Simulation summary

Within r2SCAN+rVV10, 197Au Mössbauer spectroscopy of triclinic C$_{11}$H$_{14}$AuCl$_4$NOS (P$\bar{1}$, triclinic) is found to have a quadrupole splitting (Au) of 0.24 mm/s, a field gradient Vzz (Au) of 1.98 ×10²¹ V/m² and a field gradient's asymmetry (Au) of 0.94.
A P dopant on a Si site in tetragonal MnAlSi (I4mm, tetragonal) (in the growth that favours it most) was studied in r2SCAN with HSE06 band edges (remark: further charges may be stable), where its formation energy with Fermi level at valence band top (charge +1) equals 0.09 eV.
amorphous Co88Y7P5 was studied in r2SCAN meta-GGA (remark: a learned potential made the glass; the density missed its lab check), where its mean coordination by solid-angle shells equals 12.365 and its mean bond length by solid-angle shells equals 2.574 Å.
monoclinic TeS$_2$ (C2, monoclinic) was studied in r2SCAN+rVV10, where its rms displacement along one axis at 0 K (Te) equals 0.045 Å and its rms displacement along one axis at 0 K (S) equals 0.061 Å.
Within r2SCAN+rVV10, ML SnSe contacted by 1T-TaS$_2$ is found to have a change of vacuum level on adding the sheet of -0.546 eV.
Within r2SCAN+rVV10, monoclinic Na$_2$MgPaTe$_4$ (P2/m, monoclinic) is found to have a cohesive energy of 3.73 eV/atom and a density of 5.49 g/cm³.
Holes in rhombohedral Sn$_3$As$_2$Te$_2$S$_4$ (R$\bar{3}$m, rhombohedral) was studied in HSE06 + SOC, where its highest power factor over relaxation time (with a coefficient of at least 100 microvolt per K, 300 K) equals 10 ×10¹⁰ W/(m K² s).
tetragonal Ca$_2$Pt$_4$P$_3$ (I$\bar{4}$m2, tetragonal) was studied in r2SCAN meta-GGA, where its lowest plasmon equals 15.73 eV and its width of hyperbolic range equals 0.00 eV.
Ni6As (P4/mmm) was studied in r2SCAN + SOC, where its magnetic anisotropy constant equals -0.20 MJ/m³ and its magnetic anisotropy energy equals -0.052 meV per magnetic atom.
monoclinic SnVF$_4$ (C2/c, monoclinic) was studied in r2SCAN + SOC, where its orbital moments (spins along [1 0 0.51], V) equals -0.031 μB.
CaYCuSeS2 (Cmcm) was studied in HSE06 + SOC, where its undoped conductivity over relaxation time (a, 900 K) equals 3.6e-05 ×10¹⁸ per Ω m s, its undoped conductivity over relaxation time (b, 900 K) equals 7.2e-06 ×10¹⁸ per Ω m s and its undoped conductivity over relaxation time (c, 900 K) equals 1.7e-05 ×10¹⁸ per Ω m s.
The 193Ir Mössbauer spectrum of Hf2IrPd (C2/m) was studied in r2SCAN meta-GGA, where its quadrupole splitting (Ir) equals 4.30 mm/s, its field gradient Vzz (Ir) equals 27.2 ×10²¹ V/m² and its field gradient's asymmetry (Ir) equals 0.39.
Within r2SCAN + SOC, hexagonal ScFe$_3$B$_2$ (P6/mmm, hexagonal) is found to have an orbital moments (spins along c, B) of -0.001 μB, an orbital moments (spins along a, Sc) of -0.014 μB and an orbital moments (spins along a, B) of -0.003 μB.
Within r2SCAN with hybrid band edges, amorphous AlNbO4 on 4H-SiC (remark: a learned potential made the glass; this method failed a lab check: barrier for electrons) is found to have an electron barrier of -0.022 eV.
Within r2SCAN meta-GGA, Sc2IrAgC (P4/mmm) is found to have a field gradient Vzz (Ir) of -59.2 ×10²¹ V/m² and a field gradient's asymmetry (Ir) of 0.00.
orthorhombic Fe$_3$Co$_3$Ge$_2$ (Pmmm, orthorhombic) was studied in r2SCAN + SOC, where its magnetic anisotropy constant equals 0.17 MJ/m³, its magnetic anisotropy energy equals 0.017 meV per magnetic atom, its magnetic anisotropy field equals 0.30 T, its magnetic hardness parameter equals 0.32 and its bound on the energy product equals 273 kJ/m³.
orthorhombic Cu$_2$SnTe$_3$ (Imm2, orthorhombic) was studied in r2SCAN+rVV10, where its rms displacement along one axis at 0 K (Cu) equals 0.052 Å, its rms displacement along one axis at 0 K (Sn) equals 0.041 Å and its rms displacement along one axis at 0 K (Te) equals 0.040 Å.
Within r2SCAN+rVV10 with HSE06 band edges, a tetragonal Pb$_2$ZrTiO$_6$(110) [perovskite (100)]/cubic BaZrO$_3$(100) junction (remark: this method missed its lab check) is found to have a conduction offset (film less substrate) of -0.85 eV.
Within r2SCAN meta-GGA, ThOs4As12 (Im-3) (at 300 K) is found to have a frequency below which heat is carried (50%) of 73 cm-1 and a frequency below which heat is carried (90%) of 166 cm-1.
Within r2SCAN + SOC, ScCrAl5 (P4/mmm) is found to have an orbital moments (spins along c, Cr) of -0.005 μB and an orbital moments (spins along a, Cr) of -0.005 μB.
Within r2SCAN+rVV10, a tetragonal CuGaS$_2$(110)/cubic Si(110) junction (remark: not checked against measurements) is found to have a valence offset (film less substrate) of -0.27 eV and a conduction offset (film less substrate) of 0.27 eV.
A Re dopant on an Al site in corundum (Al$_2$O$_3$) (in the growth that favours it most) was studied in r2SCAN with HSE06 band edges, where its formation energy with Fermi level at valence band top (charge +4) equals -5.87 eV, its formation energy with Fermi level at valence band top (charge +3) equals -5.00 eV, its formation energy with Fermi level at valence band top (charge +2) equals -3.56 eV, its formation energy with Fermi level at valence band top (charge +1) equals -1.33 eV, its formation energy with Fermi level at valence band top (charge 0) equals 3.59 eV and its formation energy with Fermi level at valence band top (charge -1) equals 9.78 eV.
Within r2SCAN+rVV10, hexagonal Ca$_2$Os$_2$I (P6$_3$/mmc, hexagonal) is found to have a quadrupole coupling size (Os) of 180 MHz and a highest NQR line (Os) of 90.2 MHz.
Within GW (G0W0 from HSE06), orthorhombic CuSi$_2$P$_3$ (Imm2, orthorhombic) is found to have a theoretical band gap of 0.52 eV.
Interstitial Mo in rhombohedral La$_6$MoO$_{12}$ (R$\bar{3}$, rhombohedral) (in the growth that favours it most) was studied in r2SCAN with HSE06 band edges (remark: further charges may be stable), where its formation energy with Fermi level in mid gap equals -1.01 eV.
Within r2SCAN+rVV10, La3AuO (Cmcm) is found to have an energy above hull of 33 meV/atom, a states at Fermi level of 0.60 per eV per atom and an unenhanced Sommerfeld coefficient of 7.05 mJ/(mol K²).
Within r2SCAN+rVV10 with HSE06 band edges, ML BiOI contacted by Os(0001) (remark: this method failed a lab check: a barrier's change between two contacts, against spectra) is found to have an electron barrier of -0.604 eV.
Pd3Te4 (C2/m) was studied in r2SCAN meta-GGA, where its width of hyperbolic range equals 0.00 eV.
Within HSE06 hybrid DFT, a Pm dopant on a Zn site in B4 ZnO (remark: further charges may be stable; 4f levels left out) is found to have a transition level above valence band (+1/0) of 2.49 eV.
Within r2SCAN meta-GGA, 193Ir Mössbauer spectroscopy of orthorhombic IrGaB (Cmcm, orthorhombic) is found to have a quadrupole splitting (Ir) of -2.54 mm/s, a field gradient Vzz (Ir) of -16.1 ×10²¹ V/m² and a field gradient's asymmetry (Ir) of 0.36.
BiTiSbO6 (P312) (at 300 K) was studied in r2SCAN meta-GGA, where its frequency below which heat is carried in 100 nm grains (50%) equals 114 cm-1 and its frequency below which heat is carried in 100 nm grains (90%) equals 412 cm-1.
Within r2SCAN + SOC, Y2WCrC3 (Cm) is found to have an orbital moments (spins along [1 0 0.57], Cr) of 0.006 μB and an orbital moments (spins along [−0.01 0 1], Cr) of 0.019 μB.